When LaZnSbO (space group P4/nmm) is calculated with HSE06, the calculated least direct gap is 0.57 eV. When ScHf3N4 (space group Pm-3m) is calculated with r²SCAN, from the Fermi surface, the mean plasma frequency is 8.03 eV. When anti-Th3P4-type Pr4As3 is calculated with linear response in r²SCAN, the electron-phonon coupling λ is 0.92. We ran r²SCAN+rVV10 on K2Cu2SeS (space group P-6m2) and found that its calculated band gap is 0.6 eV. We ran r²SCAN+rVV10 on ordered Cd0.5Zn0.5Sb (space group P2_12_12_1) and found that its volume is 26 Å³ per atom. When TlNdSe2 (space group R-3m) (carriers: holes) is calculated with full matrix elements in PBEsol, on HSE06's bands, the hole mobility from full matrix elements is 130 cm²/(V s). When GaVO4 (space group Cmcm) is calculated with r²SCAN+U, the shear modulus is 63 GPa and the Young's modulus is 160 GPa. When Li2RuSi3 (10-10) (space group P6_3/mmc) is calculated with r2SCAN, the work function is 3.7 eV. When PbSn2S5 (space group Pnma) is calculated with r2SCAN, the electronic permittivity by r2SCAN is 7.46. Experiment gives KI (rocksalt, Fm-3m) a band gap of 6.0 eV. When KI (space group Pm-3m) is calculated with HSE06, the calculated band gap is 4.4 eV. We ran r2SCAN on LiBa2Zr(PO4)3 (space group P63) and found that its shear modulus is 33 GPa and its Young's modulus is 80 GPa. We ran r²SCAN's bands fitted to HSE06's (with spin-orbit coupling) on Ag2CdP8 (space group P2_1/c) (temperature: 300, bands: hse06, carriers: holes, doping: 19) and found that its band gap of the bands used, in HSE06 with spin-orbit coupling is 1.16 eV. When Cd2AsP (space group P212121) is calculated with r2SCAN, the shear modulus is 29 GPa and the Young's modulus is 76 GPa. We ran r²SCAN+rVV10 on Mg2AgB2 (space group R-3m) and found that its density is 4.52 g/cm³, its energy above competing phases is 62 meV/atom, its cohesive energy is 4.01 eV/atom and its states at Fermi level is 0.29 per eV per atom. When stannite Cu2CdGeTe4 is calculated with HSE06, the calculated band gap is 0.7 eV. When Sr4Sb2Te (space group I-42d) (temperature: 300) is calculated with r²SCAN+rVV10, the lattice thermal conductivity in its best direction at 300 K by the Boltzmann equation in r2SCAN is 1.66 W/(m K), the mean lattice thermal conductivity with one isotope of each element at 300 K by the Boltzmann equation in r2SCAN is 1.59 W/(m K), the share of the heat-carrying phonons' scattering that is by four-phonon collisions at 300 K by the Boltzmann equation in r2SCAN is 10.5 %, the free path beyond which half of the heat is carried at 300 K by the Boltzmann equation in r2SCAN is 11.8 nm, the lattice thermal conductivity along a at 300 K by the Boltzmann equation in r2SCAN is 1.54 W/(m K) and the lattice thermal conductivity along b at 300 K by the Boltzmann equation in r2SCAN is 1.54 W/(m K).